Simulation summary

1. hexagonal Zr2Si (P-62m), (10-10)-oriented surface, t_film = 12.7 Å: PBEsol average DOS within approximately ±0.2 eV of the Fermi level 0.956 states/eV per atom
2. Ga2NAs (R3m), neutral Ga-on-As antisite, 28-atom cell, from the pure elements: PBEsol energy of formation 0.82 eV
3. trigonal Ti2MnTe6 (P-3m1), neutral Mn on the Ti site, simulation box of 36 atoms: LDA average DOS within approximately ±0.4 eV of the Fermi level 0.574 states/eV per atom, spin polarization near the Fermi level 13.01 %, M_tot per cell 15.34 Bohr magnetons, largest local spin magnetic moment μ_spin 3.708 Bohr magnetons
4. Y3CuAl3Si2 (P-62m), (10-10) surface, 17.8 Å film: HISS average DOS within approximately ±0.2 eV of the Fermi level 0.310 states/eV per atom
5. trigonal Cd7ZnS6Se2 (P3m1), neutral missing Se atom (next to 4 Cd), 48-atom simulation cell, with respect to the elemental phases: r2SCAN energy of formation 2.75 eV
6. Ti3TaIn2C2 (P3m1), Nb substituting for Ta, 1 in 4: PBEsol energy of substitution -0.04 eV
7. orthorhombic ordered Sc0.625In0.375N (Pmmm), neutral missing In atom (site 3 of 3), simulation box of 32 atoms: r2SCAN average nearest-neighbor outward relaxation at the defect site 0.110 Å, maximum atomic displacement in the host lattice 0.137 Å
8. CrCoGe (P63/mmc), As substituting for Ge, 1 in 12: r2SCAN average DOS within approximately ±0.4 eV of the Fermi level 0.566 states/eV per atom, spin polarization near the Fermi level 23.23 %, M_tot per cell 40.47 Bohr magnetons, largest local spin magnetic moment μ_spin 2.932 Bohr magnetons
9. monoclinic Co2Ag2Cu (C2/m), (001)-oriented surface, t_film = 5.5 Å: HSE12s total magnetic moment per atom 0.90 Bohr magnetons per atom
10. beta-LiSn: r²SCAN+D3(BJ)+SOC average DOS within approximately ±0.4 eV of the Fermi level 0.242 states/eV per atom
11. Fe2Al (P-3m1): MEAM (force field) bulk modulus B0 135 GPa
12. Cr3Fe (R-3m), (0001) surface, 6.4 Å film: r2SCAN (remark: doubtful) surface energy per unit area 2.58 J/m²